DFT results

| formula | space group | method | result |
|---|---|---|---|
| trigonal AlBrHgSe | P3m1, trigonal | r2SCAN+rVV10 | energy separation between the two highest valence bands 1.88 eV |
| TiCrGe | I4/mmm | r²SCAN | Ti 3d PDOS per atom integrated over occupied states 3.0; occupied Ti 3d band centre relative to EF -1.77 eV; Cr 3d PDOS per atom integrated over occupied states 5.0; occupied Cr 3d band centre relative to EF -2.42 eV; Ge 4s PDOS per atom integrated over occupied states 1.4; occupied Ge 4s band centre relative to EF -9.46 eV |